rev-vdW-DF2 gives an ordered monolayer of the thiol C6H5F9S (R-SH → RS* + ½ H2, R = 1H,1H,2H,2H-perfluorohexyl) on clean Co(0001) (3.81 molecules/nm², 2 per cell) (remark: not checked against measurements; uncertain by about 0.2 μB) a ΔM_spin of the FM slab upon adsorption of -0.5 μB per molecule.
rev-vdW-DF2 predicts that an ordered monolayer of the phosphonic acid C8H19O3P (R-PO(OH)2 → RPO3H* + ½ H2, R = octyl) on clean Ni(111) (4.81 molecules/nm², 1 per cell) (remark: not checked against measurements; uncertain by about 0.2 μB) has a ΔM_spin of the FM slab upon adsorption of 0.2 μB per molecule.